Computed values

Compound & Space group & System & Functional & Quadrupole coupling eQVzz/h of ¹⁴N [MHz] & Net spin on the atom (in its Voronoi cell) [electrons] \\
\hline
α-GaN & - & Cd$_{\mathrm{Ga}}$-Ge$_{\mathrm{Ga}}$ associate, charge +1, spin 1/2, about C1 symmetry, nucleus: N with 3 Ga at 1.94 to 1.95 Å and 1 Cd at 2.27 Å, with the most spin & r2SCAN on HSE06 geometries & 2.02 & 0.376 \\
wurtzite AlN & P63mc & Si on Al's site next to a vacancy of Al, charge 0, spin 1, about C1 symmetry, nucleus: N with 3 Al at 1.81 to 1.82 Å, 3.4 Å from the atom with the most spin & r2SCAN on HSE06 geometries & 1.15 & 0.214 \\
h-BN & - & Mg$_{\mathrm{B}}$-H$_{\mathrm{i}}$ associate, at the measured lattice, charge +1, spin 1/2, about C1 symmetry, nucleus: N with 2 B at 1.41 to 1.42 Å and 1 Mg at 1.96 Å, 2.69 Å from the atom with the most spin & r2SCAN on HSE06 geometries & -1.24 & 0.242 \\